DFT results

gaseous Cu2(C5H10NSe2)4 (C5H10NSe2 has SMILES CCN(CC)C(=[Se])[Se-]), from the crystal with space group P21/c, 2 formula units per primitive cell by r2SCAN on an unrelaxed geometry taken from a crystal -> energy of the broken-symmetry S = 0 state relative to the S = 1 state 0.0 kJ/mol, energy of the S = 0 state relative to the S = 1 state 38 kJ/mol